Formula  Symmetry  Case  Functional  Shortest O-V interatomic distance [Å]  Shortest O-N interatomic distance [Å]
V₂N  P3̄1m, trigonal  O interstitial defect (Oᵢ), alternative low-energy site, O kicks out a host N atom and occupies its site, coordinated by 6 V and 1 N, 0.17 Å from the nearest ideal N position, with host N displaced off-lattice  r2SCAN  1.97  2.41